| Compound | Case | Theory | Remark | Result |
|---|---|---|---|---|
| bare Ru(0001) slab | F atom (bonded to W, and to Ru of the surface; F-W 2.14 Å, F-surface Ru 2.22 Å) of intact adsorbed WF6, adsorbate coverage of 0.99 per nm² | PBEsol ΔSCF on r2SCAN+rVV10 geometries | not checked against measurements | F 1s XPS chemical shift referenced to F bonded to W in the free WF6 molecule after addition of the adsorbate-free surface's work function -4.98 eV |
| one Co interstitial in porous carbon-doped oxide (SiCOH) with a methyl-to-Si ratio of 2/3 | in the +2 charge state, mean over the most stable site of each cell | DFT (r2SCAN) | this method missed its lab check; the glass is a bond-switching model | NN distance around Co 2.03 angstrom |